HgZn4Se3Te2 (Imm2, orthorhombic) by PET-OMat-S (machine-learned potential) → lowest q = 0 optical phonon frequency ν_opt (minus sign if imaginary) 22.44 cm⁻¹, mean κ_lat (T = 300 K) 2.003 W m⁻¹ K⁻¹, direction-averaged lattice contribution to the thermal conductivity at room temperature with every element isotopically pure 2.041 W m⁻¹ K⁻¹
LaYTl2S4 (P2/m, monoclinic), ε_biax = +2.4% in the (001) plane by MS1 → average volume per atom 28.9 Å³ per atom
VFeF6 (R-3, rhombohedral), ε_biax = +1% in the (0001) plane by MACE-MPA-0 (machine-learned potential) (remark: without LO-TO splitting) → highest optical phonon frequency at Γ 507 cm⁻¹
ScZrRuFe (F-43m, cubic), biaxially strained by -2.25% in the (001) plane, cell otherwise fixed by MN12-L → near-Fermi-level density of states (DOS, window half-width ≈ 0.2 eV) 0.396 states/eV per atom, mean carrier speed at the Fermi energy 6.758 10⁵ m/s
NiFBr (P21/m) by LDA → largest atomic spin magnetic moment 1.476 μB
SrMgNI (P-3m1, trigonal) by PBEsol (remark: without LO-TO splitting) → highest optical phonon frequency at Γ 462 cm⁻¹
kyawthuite (SbBiO4) (C2/c, monoclinic) by HSE06 → theoretical direct band gap 3.817 eV
Zn2SnSiO6 (R3), +2.4% biaxial strain in the (11-20) plane by r²SCAN+rVV10 → average volume per atom 10.0 Å³ per atom
PdAg3 (I4/mmm, tetragonal) by EAM (force field) → average volume per atom 16.3 Å³ per atom
SrBa2PbTeSe3 (Pm, monoclinic) by r²SCAN (remark: doubtful) → hole effective mass (harmonic mean over directions) 0.777 m_0
Ga3Al2Sb5 (R3m) by DD-r²SCANH → theoretical VBM–CBM gap 0.95 eV; vs measured: Al0.4Ga0.6Sb (alloy, F-43m): band gap = 1.16 eV (300 K, cast ingot, p-type 8.6e17 to 2.8e18 cm-3, optical)
niobium digermanide (I4/mmm, tetragonal) by HSE06 → heat of formation -0.32 eV per atom; vs measured: NbGe2 (hexagonal, P6222): formation enthalpy = -87.1 kJ/mol (298 K, derived from disproportionation temperature and thermodynamic data)
NbPt2 (Immm, orthorhombic), ε_biax = +1.6% in the (001) plane by PBEsol+DMFT → largest screened d-shell local moment in the paramagnetic phase 0.097 μB, largest instantaneous d-shell magnetic moment 1.723 μB, mass enhancement factor 1.063
Ta2Te (P4/nmm) by vdW-DF3-opt2 → theoretical VBM–CBM gap 0.00 eV
MgZn2O3 (P3m1, trigonal), ε_biax = +3% in the (0001) plane by BEEF-vdW → elastic strain energy 15.61 meV per atom, average in-plane stress (tensile positive) 6.739 GPa
NiAs-type niobium monosulfide, ε_[1-100] = -1%, uniaxial by MACE-MPA-0 (machine-learned potential) → elastic strain energy 0.722 meV per atom, uniaxial stress (tension positive) -1.487 GPa
Ga2AlBP4 (R3m), -1.5% biaxial strain in the (11-20) plane by PBEsol (remark: doubtful) → static ε_r 11.7
CaMg2ZnBi2N6 (P1, triclinic) by PBEsol → average volume per atom 15.0 Å³ per atom
Mg2CdZn2S5 (I-4m2, tetragonal) by LDA → theoretical VBM–CBM gap 2.01 eV
tetragonal SrCuO2, ε_[110] = +1.2%, uniaxial by r²SCAN → electrical resistivity at 300 K 11.8 micro-ohm cm
Pt4Pd4ZnAg (C2/m, monoclinic) by LDA (remark: doubtful: it includes the strain energy of another functional's geometry) → enthalpy of mixing ΔH_mix from the Immm end members Pt2Pd2Zn and Pt2Pd2Ag -0.741 meV per atom
Li2CoSnS4 (I-42m, tetragonal) by PET-OMat-S (machine-learned potential) → Voigt–Reuss–Hill shear modulus 20.50 GPa, polycrystalline Young's modulus (Hill) 53.49 GPa, single-crystal elastic constant C11 67.64 GPa, single-crystal elastic constant C12 42.04 GPa, single-crystal elastic constant C13 34.80 GPa, single-crystal elastic constant C33 56.23 GPa
Sc3YO (Pm-3m, cubic), at a pressure of 0.5 GPa by HSE06 → near-Fermi-level density of states (DOS, window half-width ≈ 0.2 eV) 1.356 states/eV per atom
Zn3CdSSe2Te (Cm) by optB88-vdW (remark: doubtful: it includes the strain energy of another functional's geometry) → heat of formation -0.63 eV per atom